gaseous LaH(OiPr)2, name: hydridodiisopropoxolanthanum / ωB97X-D3(BJ) / La-H distance (center to ligand) 2.186 Å / La-O distance (center to ligand) 2.163 Å / H-La-O angle 112 degrees / O-La-O angle 111 degrees